Simulation summary

Compound, Symmetry, System, Functional, Seebeck coefficient S at room temperature and doping concentration 1e+18 cm⁻³ [uV/K], Seebeck coefficient S at room temperature and doping concentration 1e+19 cm⁻³ [uV/K], Seebeck coefficient S at room temperature and doping concentration 1e+20 cm⁻³ [uV/K], Seebeck coefficient S at room temperature and doping concentration 1e+21 cm⁻³ [uV/K]
SrLaAgSeS2, "Cmcm, no. 63", free holes, r²SCAN + spin-orbit coupling, 562, 368, 196, 69